Q: What does GGA-PBEsol give for LaInHgTe3 (#63)?
A: The shear modulus (Hill average) is 7.91 GPa, the Young's modulus (Hill average) is 21.44 GPa, the Poisson's ratio (Hill average) is 0.356, the longitudinal speed of sound in a polycrystal is 2.213 km/s and the transverse speed of sound in a polycrystal is 1.048 km/s.

Task: estimate the TM result for ordered Mg0.4Zn0.6Se0.6Te0.4 (#160).
Answer: mean electron mass 0.13 electron masses

Q: What does SevenNet-l3i5 (machine-learned potential) give for Al2Ti2O7 (#12)?
A: The volume is 11.7 Å³ per atom.

Task: estimate the BLYP result for Y2AuZn (#225).
Answer: volume 23.8 Å³ per atom

Q: What does GGA-PBEsol give for Ta4FeP (P4/mcc) (+1.2% biaxial strain in the (001) plane)?
A: The density of states within about 0.4 eV of the Fermi level is 0.869 states/eV per atom, the energy relative to the unstrained cell is 5.753 meV/atom and the mean in-plane stress, positive in tension is 4.881 GPa.

Task: estimate the HSE06 hybrid DFT result for α-Y2Si2O7 (P-1) (+0.5% uniaxial strain along [001]).
Answer: calculated band gap 6.54 eV

Q: What does HSE06 hybrid DFT give for La3Pt2CuIn3 (#189) (sheared by +3% between the [0001] and [1-100] axes)?
A: The calculated band gap is 0.00 eV.

Q: What does TM give for SrNbB4 (P6/mmm)?
A: The volume is 11.0 Å³ per atom.